First-principles data

Crystal  Symmetry  System  Theory  Remark  Result
MoS2Se2W  P3m1  substitutional Fe on the Mo site (FeMo), 1 in 4  PBE+D3(BJ)  -  calculated energy gap between occupied and unoccupied states 0.000 eV
bronze-phase O2Ti  -  neutral Ti monovacancy (VTi) (6-fold site), 36-atom cell  DFT-PBE  doubtful  calculated energy gap between occupied and unoccupied states 0.250 eV
Bi2Sb2SeTe5  -  substitutional Sn on the Sb site (SnSb) in a sheet, 1 in 4  DFT-HSE06  -  calculated energy gap between occupied and unoccupied states 0.000 eV
ordered Ta0.5Nb0.5P  Imm2  neutral P monovacancy (VP) (next to 4 Nb and 2 Ta), 36-atom cell  DFT-PBEsol  -  calculated energy gap between occupied and unoccupied states 0.000 eV
Ga2In2Se3Te  P1  under +1% of biaxial strain in the (100) plane (on the ordered crystal's own axes)  DFT (LDA)  -  calculated energy gap between occupied and unoccupied states 0.112 eV
cubic double perovskite AgBr6Cs2In  -  -  HSEsol  -  calculated energy gap between occupied and unoccupied states 1.228 eV
ordered Sn0.5Ge0.5O  P4/nmm  neutral O monovacancy (VO) (next to 4 Ge), 32-atom cell  HSE06@PBE  -  calculated energy gap between occupied and unoccupied states 0.502 eV
MoSSe  P3m1  neutral Mo self-interstitial (Mo_i), 36-atom cell  DFT (LDA)  -  calculated energy gap between occupied and unoccupied states 0.000 eV
indium gallium aluminum arsenide In3Ga2AlAs6  P3m1  -  DFT-PBEsol  -  calculated energy gap between occupied and unoccupied states 0.000 eV
IO2SbTh2  P4mm  substitutional Te on the I site (TeI), 1 in 4  AM05  -  calculated energy gap between occupied and unoccupied states 0.000 eV
ordered PbS0.75Se0.25  R-3m  neutral Se monovacancy (VSe), 32-atom cell  DFT-HSE06  -  calculated energy gap between occupied and unoccupied states 0.176 eV; maximum spin magnetic moment on a single atom 0.001 μ_B
ordered Sn0.75Si0.25O2  R-3  substitutional Cl on the O site (ClO) (next to 3 Sn), 1 in 16  DFT (LDA)  -  calculated energy gap between occupied and unoccupied states 0.000 eV
4H-S2Sn  P6_3mc  substitutional As on the S site (AsS) (site 1 of 2), 25% As  PBE+D3(BJ)  -  calculated energy gap between occupied and unoccupied states 0.000 eV
strontium silver arsenide SrAgAs  P6_3/mmc  neutral F interstitial defect (F_i), 24-atom cell  DFT (LDA)  -  calculated energy gap between occupied and unoccupied states 0.000 eV
hafnium titanium vanadium oxide HfTi2VO8  Pm  neutral O monovacancy (v_O) (site 8 of 8), 24-atom cell  DFT-HSE06  -  calculated energy gap between occupied and unoccupied states 1.633 eV; total spin moment per cell 2 μ_B; maximum spin magnetic moment on a single atom 0.980 μ_B
ScInN2  P4/mmm  Ge substituting for N (next to 2 In and 4 Sc), 1 in 16  DFT-PBEsol  doubtful: the moment doesn't fit the electron count, so bands are partly filled on this k-mesh  calculated energy gap between occupied and unoccupied states 0.000 eV
copper indium aluminum oxide Cu3In2AlO6  C2/m  neutral Al antisite on the Cu site (AlCu) (4-fold site), 36-atom cell  PBEsol0  -  calculated energy gap between occupied and unoccupied states 1.250 eV
ordered Sn0.75Ge0.25Te  R3m  -  DFT-PBEsol  -  calculated energy gap between occupied and unoccupied states 0.101 eV
zinc-blende CdO  -  neutral Cd monovacancy (VCd), 32-atom cell  DFT (LDA)  -  calculated energy gap between occupied and unoccupied states 0.000 eV
Ga3InS2Te2  P3m1  neutral Ga antisite on the Te site (GaTe) (site 2 of 2), 32-atom cell  PBE+D3(BJ)  doubtful: the moment doesn't fit the electron count, so bands are partly filled on this k-mesh  calculated energy gap between occupied and unoccupied states 0.000 eV
indium nitride InN  -  substitutional Si on the N site (SiN), 25% Si  DFT (LDA)  -  calculated energy gap between occupied and unoccupied states 0.000 eV
Ga3Al2As2Sb3  Cm  neutral Sb-on-Al antisite (next to 4 Sb), 30-atom cell  PBE+D3(BJ)  -  calculated energy gap between occupied and unoccupied states 0.000 eV
ordered W0.25Mo0.75Te2  Imm2  neutral Mo self-interstitial (Mo_i), 24-atom cell  RPBE  -  calculated energy gap between occupied and unoccupied states 0.000 eV
In3Ga2As3Sb2  Cm  neutral Sb vacancy (next to 4 In), 30-atom cell  DFT-r2SCAN  doubtful: the moment doesn't fit the electron count, so bands are partly filled on this k-mesh  calculated energy gap between occupied and unoccupied states 0.000 eV
manganese nickel titanium oxide MnNiTi2O6  R3  neutral Mn monovacancy (VMn), 40-atom cell  revPBE  -  calculated energy gap between occupied and unoccupied states 0.000 eV
cubic perovskite CdCsF3  -  neutral Cu interstitial defect (Cu_i), 40-atom cell  r2SCAN+D3(BJ)  -  calculated energy gap between occupied and unoccupied states 0.000 eV
ordered Hg0.5Zn0.5Se  R3m  under -1% of biaxial strain in the (0001) plane ({111} on the underlying cubic axes)  PBEsol+D3  -  calculated energy gap between occupied and unoccupied states 0.000 eV
ordered Cs0.5Li1.5S  P-3m1  substitutional P on the S site (PS), 1 in 12  DFT-HSE06  -  calculated energy gap between occupied and unoccupied states 1.358 eV; total spin moment per cell 1 μ_B; maximum spin magnetic moment on a single atom 0.373 μ_B
stannite CdCu2Se4Sn  -  substitutional Sb on the Sn site (SbSn), 1 in 4  DFT-r2SCAN  -  calculated energy gap between occupied and unoccupied states 0.000 eV
nevskite (BiSe)  P-3m1  S substituting for Se (site 2 of 3), 4.17% S  PBE+D3(BJ)  -  calculated energy gap between occupied and unoccupied states 0.000 eV
Al3As3Ga2Sb2  Cm  neutral As monovacancy (VAs) (site 3 of 3), 30-atom cell  PBE+D3(BJ)  -  calculated energy gap between occupied and unoccupied states 0.000 eV
Al6As2PSb3  P3m1  neutral Sb antisite on the Al site (SbAl) (site 4 of 6), 48-atom cell  DFT-PBEsol  -  calculated energy gap between occupied and unoccupied states 0.000 eV